Calculated properties

According to rev-vdW-DF2, PbGeBr2Cl2 (P1) has a ΔEf of -0.91 eV per atom. At the r²SCAN+rVV10 level, LiSb2Te (P4/mmm) shows a ΔEf of -0.14 eV per atom.